DFT results

MoS8VW2 in No. 44, substitutional P on the S site (site 3 of 4), 1/16 substitution / rVV10 / substitutional energy: 1.85 eV